{"formula": "orthorhombic TiNiSi", "sg": "Pnma", "xc": "r²SCAN", "ΔHf [eV per atom]": -0.87}